At the LAK ΔSCF on r2SCAN geometries level, an O atom (neighbours In at 2.07 Å (which has 5 O), Zn at 2.08 Å (4 O), In at 2.12 Å (5 O); 2.0 Å from the defect) at an O vacancy holding one H (charge -1; as H on metal; the missing O was bonded to 3 In and 1 Zn; nearest metals Zn at 1.5 Å, Zn at 1.7 Å, Zn at 1.8 Å, Zn at 2.4 Å and Zn at 3.2 Å) in InGaZnO4 (amorphous) (remark: not checked against measurements; a learned potential made the glass; metals trap two of the electrons, and in HSE06 such forms are almost never as stable as charge +1; includes a lasting rearrangement of the glass; without the cell's charged background, about 0.2 eV higher per unit of positive charge) shows a core-level O 1s binding-energy shift (relative to its element's mean in the defect-free film) of -1.29 eV.

According to LAK ΔSCF on r2SCAN geometries, an O atom (neighbours Ga at 1.86 Å (which has 5 O), Zn at 2.00 Å (5 O), In at 2.20 Å (6 O), Zn at 2.40 Å (4 O); 2.91 Å from the defect) at interstitial H (charge -1; as H on metal; nearest metals Zn at 1.6 Å, Ga at 2.2 Å, Zn at 2.7 Å, Ga at 2.9 Å and In at 3.0 Å) in amorphous In-Ga-Zn-O (In:Ga:Zn = 1:3:2) (remark: not checked against measurements; a learned potential made the glass; usually not the lowest form at this charge; without the cell's charged background, about 0.2 eV higher per unit of positive charge) has a core-level O 1s binding-energy shift (relative to its element's mean in the defect-free film) of -0.12 eV.